sapphire (Al2O3), Ta interstitial defect, charge +1, spin 1, about S6 symmetry, nucleus: Al with 6 O at 1.83 to 1.98 Å, 3.69 Å from the atom with the most spin, mean of 6 alike by PBEsol on HSE06 geometries => Voronoi spin population of the atom 0.004 electrons
hexagonal La2O3 (space group P-3m1), N on O's site next to interstitial H, charge -1, spin 1/2, on the O site with 6 La at a mean 2.73 Å, about C3v symmetry, nucleus: La with 7 O at 2.30 to 2.78 Å, 4.6 Å from the atom with the most spin, mean of 3 alike by HSE (remark: this charge is never the stable one) => Voronoi spin population of the atom 0.005 electrons, d-orbital spin population in the atom's PAW sphere 0.003 electrons, atomic f spin population ρf (PAW sphere) 0.002 electrons
3C-SiC (space group F-43m), Mg on Si's site, 3C polytype, charge +1, spin 3/2, about Td symmetry, nucleus: C with 3 Si at 1.86 Å and 1 Mg at 2.13 Å, with the most spin, mean of 4 alike by r2SCAN on HSE06 geometries => Voronoi spin population of the atom 0.440 electrons
beta-Si3N4 (space group P63/m), Hg substituting for Si, charge 0, spin 1, about Cs symmetry, nucleus: Hg with 4 N at 2.04 to 2.16 Å, part of the defect, 2.16 Å from the atom with the most spin by r2SCAN on HSE06 geometries => Voronoi spin population of the atom 0.129 electrons
baddeleyite-type HfO2, complex of Zr substituting for Hf and Zr substituting for Hf, charge -1, spin 1/2, about C1 symmetry, nucleus: Hf with 7 O at 2.05 to 2.25 Å, 5.76 Å from the atom with the most spin by PBEsol on HSE06 geometries => Voronoi spin population of the atom 0.011 electrons
wurtzite GaN (space group P63mc), complex of Mn substituting for Ga and Sc substituting for Ga, charge -1, spin 5/2, about Cs symmetry, nucleus: Sc with 4 N at 2.02 to 2.07 Å, part of the defect, 3.2 Å from the atom with the most spin by PBEsol on HSE06 geometries => Voronoi spin population of the atom 0.038 electrons
diamond-cubic Ge (space group Fd-3m), Co on Ge's site, at the measured lattice, charge -1, spin 1, about C3v symmetry, nucleus: Ge with 4 Ge at 2.45 to 2.46 Å, 6.14 Å from the atom with the most spin, mean of 3 alike by PBEsol on HSE06 geometries (remark: a mean over unlike nuclei or directions; sensitive to the k-mesh) => Voronoi spin population of the atom 0.006 electrons
zinc blende GaAs (space group F-43m), complex of an As-on-Ga antisite and a H interstitial defect, charge 0, spin 1/2, about C3v symmetry, nucleus: Ga with 4 As at 2.44 to 2.45 Å, 2.45 Å from the atom with the most spin, mean of 6 alike by r2SCAN on HSE06 geometries (remark: this charge is never the stable one) => Voronoi spin population of the atom 0.005 electrons
zinc-blende GaP (space group F-43m), Zr on Ga's site, charge -1, spin 1, about Td symmetry, nucleus: Ga with 4 P at 2.36 Å, 6.69 Å from the atom with the most spin, mean of 12 alike by PBEsol on HSE06 geometries (remark: a mean over unlike nuclei or directions) => Voronoi spin population of the atom 0.002 electrons
zircon (ZrSiO4), Al substituting for Si, charge 0, spin 1/2, about Cs symmetry, nucleus: Si with 4 O at 1.62 to 1.63 Å, 3.3 Å from the atom with the most spin by PBEsol on HSE06 geometries (remark: a lower, rearranged state exists) => Voronoi spin population of the atom -0.001 electrons
zinc blende Si0.5Ge0.5 (space group F-43m), complex of a F interstitial defect and an O interstitial defect, an ordered alloy, charge 0, spin 1/2, about Cs symmetry, nucleus: Ge with 4 Si at 2.40 Å, 3.83 Å from the atom with the most spin by HSE (remark: this charge is never the stable one; sensitive to the k-mesh) => Voronoi spin population of the atom 0.046 electrons, PAW-sphere s spin population of the atom 0.004 electrons, spin-up minus spin-down p occupation in the atom's PAW sphere 0.024 electrons, d-orbital spin population in the atom's PAW sphere 0.002 electrons
ordered Hf0.5Zr0.5O2 (space group Pc), complex of Ti substituting for Hf and Y substituting for Zr, polar orthorhombic phase, Hf and Zr in alternate (001) planes, charge 0, spin 1/2, about C1 symmetry, nucleus: Ti with 7 O at 1.93 to 2.29 Å, part of the defect, 2.03 Å from the atom with the most spin by r2SCAN on HSE06 geometries (remark: a lower, rearranged state exists) => Voronoi spin population of the atom -0.040 electrons
2H-AlN, complex of C substituting for N and Ge substituting for Al, charge +1, spin 1/2, about Cs symmetry, nucleus: C with 1 Ge at 1.89 Å and 3 Al at 1.97 to 2.10 Å, part of the defect and with the most spin by r2SCAN on HSE06 geometries => Voronoi spin population of the atom 0.591 electrons
alpha-quartz SiO2, complex of Hf substituting for Si and S substituting for O, charge -1, spin 1/2, about C1 symmetry, nucleus: Si with 3 O at 1.64 to 1.66 Å and 1 S at 2.06 Å, 3.03 Å from the atom with the most spin by r2SCAN on HSE06 geometries (remark: this charge is never the stable one) => Voronoi spin population of the atom 0.197 electrons
Si2N2O (space group Cmc21), complex of Al substituting for Si and P substituting for Si, charge -1, spin 1/2, about C1 symmetry, nucleus: Si with 1 O at 1.62 Å and 3 N at 1.70 to 1.72 Å, 3.03 Å from the atom with the most spin by DD-PBE0 on HSE06 geometries (remark: this charge is never the stable one) => Voronoi spin population of the atom 0.011 electrons
monoclinic ZrO2, Mn substituting for Zr, charge -1, spin 2, about C1 symmetry, nucleus: Mn with 6 O at 1.89 to 2.28 Å, part of the defect and with the most spin by DD-PBE0 on HSE06 geometries => Voronoi spin population of the atom 3.824 electrons